CuTlSe2(110) (No. 122), 8.3 Å thick film / SCAN / ionization energy 5.06 eV